{"compound": "titanium tantalum oxide (Ti5TaO12)", "space_group": "C2/m, no. 12", "method": "r2SCAN+U", "energy of formation [eV/atom]": -3.3}